Simulation summary

orthorhombic lanthanum yttriate; r2SCAN+D3(BJ)-ATM; calculated widest gap near the Fermi level 4.989 eV; calculated gap between filled and empty levels 4.989 eV
Zr₂FePtSbAs (space group Cc); MS0 (remark: doubtful: it includes the strain energy of another functional's geometry); energy of mixing from Zr2FePtSb2 and Zr2FePtAs2 in the I-42d structure 20.38 meV/atom
ordered GeS₀.₄Se₀.₂Te₀.₄ (0 1 0) (space group Cm), 7.9 Å thick; HISS; ionization energy 5.18 eV
AlBNP (space group R3m); r2SCAN+rVV10; calculated widest gap near the Fermi level 1.008 eV; calculated gap between filled and empty levels 1.008 eV
Ti₂W₂AlC₃ (space group P6₃mc), Ta dopant on a Ti site (Ta_Ti) (6-fold site), doped with 25% tantalum; optB86b-vdW; density of states within about 0.4 eV of the Fermi level 0.349 states/eV per atom
Zn2HfO4 (space group C2/m), Sb substituting for Zn, 1 in 10; r2SCAN+D3(BJ)-ATM; substitution energy 3.20 eV
Ta₃Mo (1 0 0) (space group C2/m), 9.2 Å thick; GGA-PBEsol; surface energy 2.74 J/m2
Si3CSn2 (space group Cm), (010) surface, 7.7 Å film; GGA-PBEsol; density of states within about 0.2 eV of the Fermi level 0.437 states/eV per atom
Au₃SnBi₃, (10-11) film, slab thickness of about 14 Å, indexed in the ordered cell, Bi atoms nearest the surface replaced with Sb; GGA-PBEsol; density of states within about 0.2 eV of the Fermi level 0.397 states/eV per atom
Sn₃S₄Se₂, neutral Sn vacancy (V_Sn) in a sheet, 36-atom supercell; GGA-PBEsol (remark: doubtful); electron affinity 5.13 eV
Mo₃Cr (space group P4/mmm); GGA-PBEsol; bulk modulus 276 GPa
Pd₁₄InSb (space group P4/mmm), neutral Sb antisite on the Pd site (Sb_Pd) (site 2 of 5), pure-element reservoirs, 32-atom supercell; PET-OMat-S (machine-learned potential); formation energy -1.59 eV